Simulation summary

crystal, space group, case, functional, remark, result
La2IrPd, P4/mmm, "Co incorporated on the Ir sublattice (CoIr), 1/8 substitution", optB88-vdW, -, DOS near EF (about ±0.4 eV) 0.645 states/eV per atom
NbW3, P42/mmc, -, PBEsol, -, DOS near EF (about ±0.4 eV) 0.659 states/eV per atom
MoAl4, Cm, "Pt incorporated on the Al sublattice (PtAl) (site 4 of 7), 1/24 substitution", AM05, -, DOS near EF (about ±0.4 eV) 0.421 states/eV per atom
La2Y2Sb3Bi, I4/mmm, -, r²SCAN, "doubtful: the average over energy may be far from the value at the Fermi level itself, and can even change the other way", DOS near EF (about ±0.4 eV) 0.123 states/eV per atom
V5Pt4Pd, P4/mmm, "Au substituting for Pt (site 2 of 2), 25% Au", PBEsol, -, DOS near EF (about ±0.4 eV) 0.933 states/eV per atom
WPt5, R32, "neutral W vacancy (VW), simulation box of 24 atoms", r²SCAN, -, DOS near EF (about ±0.4 eV) 0.862 states/eV per atom
TiTaIr2, P4/mmm, -, PBEsol, -, DOS near EF (about ±0.4 eV) 0.650 states/eV per atom
SrCa2MgAu4, R-3m, -, MS0, -, DOS near EF (about ±0.4 eV) 0.503 states/eV per atom
WSnS4, Pmmn, -, vdW-DF3-opt1, -, DOS near EF (about ±0.4 eV) 0.386 states/eV per atom
Bi2Te3-type indium(III) telluride, R-3m, -, HSE03, -, DOS near EF (about ±0.4 eV) 0.259 states/eV per atom
filled skutterudite SrRu4Sb12, -, -, r²SCAN, -, DOS near EF (about ±0.4 eV) 0.646 states/eV per atom
ScNbFeGe2, C2/m, -, v2-sregTM, "doubtful: the average over energy may be far from the value at the Fermi level itself, and can even change the other way", DOS near EF (about ±0.4 eV) 0.712 states/eV per atom
ordered PbCd0.5Hg0.5Sn2Se4, P2/m, -, TASK, -, DOS near EF (about ±0.4 eV) 0.180 states/eV per atom
L10 AuCu, P4/mmm, "Cr substituting for Cu, 1 in 16", r2SCAN+rVV10, -, DOS near EF (about ±0.4 eV) 0.301 states/eV per atom; spin polarization P close to the Fermi level 1.82 %; net spin magnetic moment per cell 4.046 μB; largest on-site spin moment 3.749 μB
MgTi2Sn, P4/mmm, "Au incorporated on the Mg sublattice (AuMg), 1/8 substitution", PBEsol, -, DOS near EF (about ±0.4 eV) 1.017 states/eV per atom
Pt2PdNi4, R3m, -, PBEsol, -, DOS near EF (about ±0.4 eV) 1.482 states/eV per atom; spin polarization P close to the Fermi level -54.53 %; largest on-site spin moment 0.832 μB
TiMo5Ge2, P-4m2, "neutral Mo vacancy (VMo) (next to 2 Ti), simulation box of 32 atoms", PBEsol, -, DOS near EF (about ±0.4 eV) 0.545 states/eV per atom
Co4AgAl5, P4/mmm, "Au incorporated on the Ag sublattice (AuAg), 1/4 substitution", PBEsol, -, DOS near EF (about ±0.4 eV) 0.474 states/eV per atom; net spin magnetic moment per cell 0.002 μB; largest on-site spin moment 0.000 μB
Mg2Pt, I4/mcm, "Al incorporated on the Mg sublattice (AlMg), 1/16 substitution", r²SCAN, -, DOS near EF (about ±0.4 eV) 0.306 states/eV per atom
YPt2Cu, P4/mmm, "neutral interstitial H atom (H_i), simulation box of 32 atoms", HSE06, -, DOS near EF (about ±0.4 eV) 0.152 states/eV per atom
Sc2PdCuAl4, Amm2, "Ti incorporated on the Sc sublattice (TiSc) (next to 10 Al and 3 Cu), 1/8 substitution", PBEsol, -, DOS near EF (about ±0.4 eV) 0.403 states/eV per atom
Pt2CuAl, P4/mmm, "Au incorporated on the Cu sublattice (AuCu), 1/8 substitution", HSE12s, -, DOS near EF (about ±0.4 eV) 0.179 states/eV per atom
NbVAl2, P4/mmm, "neutral Al vacancy (Vac_Al), simulation box of 32 atoms", PBEsol, -, DOS near EF (about ±0.4 eV) 0.722 states/eV per atom
HfZrGe2As2, P4mm, "neutral Zr-on-Hf antisite, 24-atom cell", HSE06, -, DOS near EF (about ±0.4 eV) 0.260 states/eV per atom
PtZn7, Fm-3m, "neutral interstitial C atom (C_i), simulation box of 32 atoms", r²SCAN, -, DOS near EF (about ±0.4 eV) 0.269 states/eV per atom
Rh3In4, R-3m, "neutral interstitial In (In_i), simulation box of 28 atoms", r²SCAN, -, DOS near EF (about ±0.4 eV) 0.345 states/eV per atom
Sc4As3S, Cmmm, -, HISS, -, DOS near EF (about ±0.4 eV) 0.198 states/eV per atom
Ca2HfIr3, P63/mmc, -, HSE06, -, DOS near EF (about ±0.4 eV) 0.495 states/eV per atom
ordered RhGa0.25Al0.75, P4/mmm, "Ru incorporated on the Rh sublattice (RuRh), 1/16 substitution", PBEsol, -, DOS near EF (about ±0.4 eV) 0.286 states/eV per atom
Pt2Cu5Zn, Pbam, -, HSE06, -, DOS near EF (about ±0.4 eV) 0.166 states/eV per atom
Au7In2Ga2, C2/m, -, BEEF-vdW, doubtful: it relaxed to a cell whose proportions differ from the given one's by over 8%, DOS near EF (about ±0.4 eV) 0.295 states/eV per atom
Cu2Sb-type MnAlGe, P4/nmm, "neutral Mn vacancy, 24-atom cell", r²SCAN, -, DOS near EF (about ±0.4 eV) 0.334 states/eV per atom; spin polarization P close to the Fermi level 12.72 %; net spin magnetic moment per cell 17.1 μB; largest on-site spin moment 2.849 μB